HISS + one-dimensional multiphonon theory with HSE06 coupling run on baddeleyite-type HfO₂, rhodium-on-hafnium substitution, spin magnetic moments of 1 and 0 μB in charge states -2 and -3, respectively, metastable in charge state -3 (remark: a lower electronic state was found; one vibration describes it poorly; depends on where the coupling is taken; such values missed their lab check badly, and real capture can be far faster) finished: direct multiphonon capture cross-section at 300 K (electron capture at charge -2) = 3e-22 cm²